First-principles data

Co diffusion along the Σ5 (210)[001] symmetric tilt grain boundary in fcc Rh; DFT-r2SCAN (remark: this method missed its lab check); energy of the segregated solute minus that at its most stable site in bulk Rh: -0.25 eV